Computed values

Rb2WBr6 (No. 225), (1 1 1) slab, film thickness 6.0 Å by optB88-vdW (remark: doubtful: it includes the strain energy of another functional's geometry) → surface energy σ 0.20 J/m^2